Simulation summary

Q: What does transition-state theory on optB88-vdW//r2SCAN+rVV10 (no better than guessing on published processes) give for the initial uptake of Mo(CO)6 after the inhibitor thiophene (100 Pa; a layer with a one-molecule gap in each cell wherever it stays) on clean W(110) vs. a-Si3N4 bearing 4.3 NH2/nm² and 4.3 NH/nm² (partial pressure of the precursor: 10 Pa) (remark: r2SCAN+rVV10 missed its lab check on sticking probabilities; first steps on ideal surfaces, not a film's selectivity; one patch of a glass that a learned potential made; the slab has a lower form; this approach missed its lab check on selectivity; uptake on W(110) may be too high)?
A: The log10 of the ratio of the uptake rate on W(110) to that on Si3N4 at 150 °C is 10.4, the log10 of the ratio of the uptake rate on W(110) to that on Si3N4 at 250 °C is 9.2 and the log10 of the ratio of the uptake rate on W(110) to that on Si3N4 at 350 °C is 8.4.